Within BLYP, neutral V_In (site 1 of 4) in In4Ga3PAs6 [P1] (28-atom simulation cell) (remark: doubtful) is found to have a net spin magnetisation per cell of 0.481 Bohr magnetons and a largest atomic spin magnetic moment of 0.141 Bohr magnetons.
BaCo2Si2 [I4/mmm] was studied in v2-sregTM, where its electronic DOS in a window of about ±0.2 eV centered on the Fermi energy equals 0.349 states/eV per atom.
Within HSE06, Cu_Zn in CdZnSeTe [Cc] (1 in every 8 substituted) (remark: doubtful: the k-mesh, or the interpolation on it, may be too coarse) is found to have a calculated widest gap in the density of states around EF of 1.442 eV.
Neutral V_Sn in Ca2ZnSn [P4/mmm] (supercell size: 32 atoms, reference: pure elements) was studied in r²SCAN+D3(BJ)-ATM, where its formation energy equals 1.8 eV.